According to r²SCAN+U, cerium disilicate (Ce2Si2O7) (P2_1/c, No. 14) has an elastic constant C46 of 7.5 GPa. According to r²SCAN+rVV10, C15H9NO2 (P-1, No. 2) has an n-type DOS effective mass of 5.7 m_0, a conduction-band effective DOS at 300 K of 3.4e+20 cm⁻³, an energy difference between the first and second conduction bands of 0.04 eV, a valence-band hole effective mass of 6.5 m_0, a valence-band density-of-states effective mass of 6.3 m_0 and a N_v at 300 K of 4e+20 cm⁻³. At the DFT (r2SCAN) level, La5Pb3As (P63/mcm) shows a plasma energy of 0.55 eV, a root-mean-square Fermi velocity of 1.92 ×10⁵ m/s, an interconnect figure of merit ρλ of 332 ×10⁻¹⁶ Ω m², a minimum unscreened plasma frequency of 0.49 eV, an ω_p,max of 0.66 eV and a resistivity scaling figure of merit ρλ for the best axis of 250 ×10⁻¹⁶ Ω m². At the DFT (r2SCAN) level, YCu2In (Pmma, No. 51) shows a small-sphere absorption in water over the 400–700 nm range of 18 μm²/μm³ and a small-sphere absorption in water over the 700–1350 nm range of 6.1 μm²/μm³.